With DFT-r2SCAN, we obtain for an O atom (bonded to 2 In and 1 Zn; 3.23 Å from the defect) at an O vacancy holding one H (charge +1; as H on metal; the missing O was bonded to 1 In, 1 Ga and 1 Zn; nearest metals Zn at 1.9 Å, Ga at 2.0 Å, In at 2.2 Å, Ga at 2.6 Å and Ga at 2.9 Å) in InGaZnO4 in the amorphous state (remark: such values missed their lab check; a learned potential made the glass) a quadrupole coupling C_Q of ¹⁷O of 5.70 MHz and a field-gradient asymmetry η of 0.40.